Simulation summary

Formula & Symmetry & Method & Electronic density of states near the Fermi level (within about 0.2 eV) [states/eV per atom] \\
\hline
Al4CuPtTi2 & Amm2 & optB86b-vdW & 0.757 \\